r2SCAN+rVV10 gives S-covered Ni(111) at a coverage of 4.8 S atoms/nm², starting from the clean surface (0.62 nm² cell) (remark: from a provisional projection) an average ICOHP between an added S atom in an fcc hollow and its 3 bonded Ni neighbors of -2.85 eV and a mean sulfur–nickel bond order from ICOBI for added sulfur bound to 3 nickel atoms in a face-centered cubic hollow site of 0.46.